Task: estimate the rev-vdW-DF2 result for the band of the Si-O stretch of OH bonded to Si (mixed with the motion of the slab's own bonds; the 3rd highest in wavenumber of 3 such; one mode per cell) at the reacting site after the step O-H* + Si(nPr)(OMe)3 → O-Si(nPr)(OMe)2* + MeOH on SiO2(101) (α-cristobalite, 4.9 single silanols/nm²) (1.6 nm² cell) (remark: the product may have lower forms).
Answer: mean bond distance of the stretching bonds 1.645 Å

Q: What does DFT-PBEsol give for the band of the symmetric Ge-Si stretch of SiH2 bonded to two Ge (one mode per cell) at the reacting site after the step SiH2(g) → SiH2* (at neighbouring atoms of two dimers in one row (bare Ge and bare Ge)) on adsorbate-free Si(001)-(2x1) (2.4 nm² cell) (remark: the product may have lower forms)?
A: The mean bond distance of the stretching bonds is 2.450 Å.

Q: What does rev-vdW-DF2 give for the band of the Si-N stretch of NH2 bonded to Si (mixed with the motion of the slab's own bonds; 2 modes per cell) at the reacting site before the step N-H* + SiMe2(NMe2)2 → N-SiMe2(NMe2)* + HNMe2 on NH2/NH-terminated β-Si3N4(0001) (6.0 NH2 nm⁻², 6.0 NH nm⁻²) (1.5 nm² cell)?
A: The mean bond distance of the stretching bonds is 1.741 Å.